First-principles data

W (#229), unsupported 1.12-nm-thick nanosheet with (110) faces, made, 5 atomic planes, ordered array of 7 H adatoms per nm² on the upper surface, at 300 K, current flow in the [1$\bar{1}$$\bar{1}$] direction
functional: RPBE on rescaled r²SCAN geometries
remark: not checked against measurements
width-normalized ballistic conductance: 15.0 G₀/nm
conductance per unit cross-section in the ballistic limit: 1.03 ×10¹⁵ S/m²
area-normalized ballistic conductance relative to bulk: 1.19
conductivity ratio σ/σ$_{bulk}$ assuming equal, constant relaxation times: 0.801
ballistic conductance ratio G/G$_{clean}$ (same crystallographic direction): 0.893